First-principles data

[revPBE] TiCoSi (P-62m): calculated band gap = 0.00 eV
[DFT (PBEsol)] RbAlO2 (Fd-3m): Poisson's ratio (Hill average) = 0.311, longitudinal speed of sound in a polycrystal = 6.409 km/s, transverse speed of sound in a polycrystal = 3.354 km/s, elastic Debye temperature = 440.9 K
[DFT-LDA] BaSrZr2O6 (Amm2), -1.5% biaxial strain in the (001) plane: lattice constant a = 8.117 Å, lattice constant b = 5.742 Å, lattice constant c = 5.926 Å, density = 6.053 g/cm³, mean distance to the nearest neighbour = 2.165 Å, shortest distance from Zr to its first shell of neighbours = 2.015 Å
[r2SCANh] Mg3ZnO4 (R-3m), +1% uniaxial strain along [11-20], other dimensions held: calculated smallest direct gap = 4.703 eV
[DFT (PBE)] half-Heusler HfPtGe (remark: doubtful): mean electron effective mass = 0.26 m_e
[rev-vdW-DF2] Zr2Si3C3Sn2 (P3m1): density of states within about 0.2 eV of the Fermi level = 0.530 states/eV per atom
[DFT (r2SCAN)] Sr5V3Ni2O15 (P-3m1): net magnetic moment = 0.12 μB/atom
[DFT (PBE)] NaLiTe2 (P6_3/mmc), +0.75% biaxial strain in the (0001) plane: energy relative to the unstrained cell = 0.459 meV/atom, mean in-plane stress, positive in tension = 0.457 GPa
[DFT (PBEsol)] cubic CaRuO3 (Pm-3m): density of states within about 0.2 eV of the Fermi level = 0.554 states/eV per atom, spin polarisation near the Fermi level = 8.79 %
[PW91] K2TaNbO6 (R3m) (remark: doubtful: it includes the strain energy of another functional's geometry): formation energy = -2.82 eV/atom
[SevenNet-0 (machine-learned potential)] HfNb5N6 (C2/m), +0.75% uniaxial strain along [100]: volume = 11.1 Å³/atom
[PBEsol+D3(BJ)] InGaAsSb (Pmm2): lowest optical phonon at the zone centre (negative if imaginary) = 41.33 cm⁻¹